{"compound": "HF-induced Si–Si bond scission in the silicon model cluster SiH2(OH)–SiH2SiH3 in the aqueous phase", "system": "3 additional explicit H₂O, etchant at 1 mol L⁻¹, associative reaction path", "method": "DLPNO-CCSD(T)/CBS//B3LYP-D4 plus ωB97M-V/SMD solvation", "remark": "this method missed its lab check", "Gibbs energy of the reactant complex relative to the separated reactants (25 °C) [kJ/mol]": 25.7, "Gibbs energy of the first transition state relative to the separated reactants (Si-F forms and H transfer, 25 °C) [kJ/mol]": 68.0, "Gibbs energy of the first intermediate relative to the separated reactants (adduct, 25 °C) [kJ/mol]": 59.1, "Gibbs energy of the second transition state relative to the separated reactants (Si-Si breaks, 25 °C) [kJ/mol]": 86.7, "Gibbs energy of the second intermediate relative to the separated reactants (with the bond broken and a new group on the center, 25 °C) [kJ/mol]": 70.4, "Gibbs energy of the product complex relative to the separated reactants (25 °C) [kJ/mol]": -93.5}
{"compound": "Si–Si bond oxidation in Si(OH)3-SiH3 (Si cluster model) by aqueous HO2⁻", "system": "microsolvated by 3 additional H2O, c(etchant) = 1 mol/L, oxidation in multiple steps", "method": "ωB97M-V/C-PCM//B3LYP-D4", "remark": "this method missed its lab check", "Gibbs energy of the reactant complex relative to the separated reactants (25 °C) [kJ/mol]": -17.3, "Gibbs energy of the first transition state relative to the separated reactants (Si-O forms, 25 °C) [kJ/mol]": 9.6, "Gibbs energy of the intermediate relative to the separated reactants (adduct, 25 °C) [kJ/mol]": -5.2, "Gibbs energy of the second transition state relative to the separated reactants (Si-O forms, Si-Si breaks, O-O breaks and H transfer, 25 °C) [kJ/mol]": 10.0, "Gibbs energy of the product complex relative to the separated reactants (25 °C) [kJ/mol]": -567.3}